Calculated properties

Formula & Case & Functional & Remark & Total energy relative to the ferroelectric orthorhombic (Pca2_1) film [meV per formula unit] \\
\hline
Pca2₁ ZrO$_2$ with 6.25% La on cation sites, compensated by vacancies on 1.56% of O sites & epitaxially strained to the (001) plane of the polar phase at +3% biaxial strain, in its own lowest-energy orientation, single Zr$_{30}$La$_2$O$_{63}$ SQS & LDA & not checked against measurements & -22.8 \\
Sr-doped m-Hf$_{0.5}$Zr$_{0.5}$O$_2$ (P21/c), 3.12 cat% Sr, with 1.56% compensating O vacancies & epitaxially strained to the (111) plane of the polar phase at 0% biaxial strain, in its own lowest-energy orientation, single Zr$_{16}$Hf$_{15}$SrO$_{63}$ SQS & PBEsol & not checked against measurements; the monoclinic phase is strongly distorted & 42.6 \\
P21/c-Hf$_{0.5}$Zr$_{0.5}$O$_2$ & epitaxially strained to the (011) plane of the polar phase at +1% biaxial strain, in its own lowest-energy orientation, single Hf$_{16}$Zr$_{16}$O$_{64}$ SQS & r²SCAN & not checked against measurements & 59.6 \\
Pca2₁ HfO$_2$ with 6.25% La on cation sites, compensated by vacancies on 1.56% of O sites & epitaxially strained to the (111) plane of the polar phase at +2% biaxial strain, in its own lowest-energy orientation, single Hf$_{30}$La$_2$O$_{63}$ SQS & r2SCAN+rVV10 & not checked against measurements & 0.0 \\
antipolar Pbca-HfO$_2$ with 6.25% of the host cations replaced by yttrium and 1.56% of the oxygen sites left vacant to compensate & epitaxially strained to the (111) plane of the polar phase at -2% biaxial strain, in its own lowest-energy orientation, single Hf$_{30}$Y$_2$O$_{63}$ SQS & HSE06 on r2SCAN+rVV10 geometries & not checked against measurements & -10.4 \\
m-phase ZrO$_2$ (P21/c) containing lanthanum at 6.25% and niobium at 6.25% of all cations & epitaxially strained to the (001) plane of the polar phase at +2% biaxial strain, in its own lowest-energy orientation, single Zr$_{28}$La$_2$Nb$_2$O$_{64}$ SQS & r2SCAN+rVV10 & not checked against measurements & -44.5 \\
P42/nmc-phase ZrO$_2$ whose cation sites are 6.25% Er and whose O sites are 1.56% vacant, the vacancies compensating the dopant & epitaxially strained to the (111) plane of the polar phase at -2% biaxial strain, in its own lowest-energy orientation, single Zr$_{30}$Er$_2$O$_{63}$ SQS & r²SCAN & the same calculation in r2SCAN+rVV10 missed its lab check & -12.3 \\
antipolar Pbca-HfO$_2$ with 3.12% of the host cations replaced by beryllium and 1.56% of the oxygen sites left vacant to compensate & epitaxially strained to the (111) plane of the polar phase at 0% biaxial strain, in its own lowest-energy orientation, single Hf$_{31}$BeO$_{63}$ SQS & r2SCAN+rVV10 & not checked against measurements & -11.5 \\
antipolar o-ZrO$_2$ (Pbca) with Sn substituted at 6.25% of the cation sites & epitaxially strained to the (111) plane of the polar phase at +2% biaxial strain, in its own lowest-energy orientation, single Zr$_{30}$Sn$_2$O$_{64}$ SQS & LDA & not checked against measurements & 1.9 \\
antipolar o-HfO$_2$ (Pbca) with Ti substituted at 12.5% of the cation sites & epitaxially strained to the (001) plane of the polar phase at +2% biaxial strain, in its own lowest-energy orientation, single Hf$_{28}$Ti$_4$O$_{64}$ SQS & HSE06 on r2SCAN+rVV10 geometries & not checked against measurements & 9.7 \\
P42/nmc-phase HfO$_2$ whose cation sites are 12.5% Gd and whose O sites are 3.12% vacant, the vacancies compensating the dopant & epitaxially strained to the (111) plane of the polar phase at 0% biaxial strain, in its own lowest-energy orientation, single Hf$_{28}$Gd$_4$O$_{62}$ SQS & PBEsol & the same calculation in r2SCAN+rVV10 missed its lab check; the tetragonal cell is distorted, and is tetragonal only on average & -9.5 \\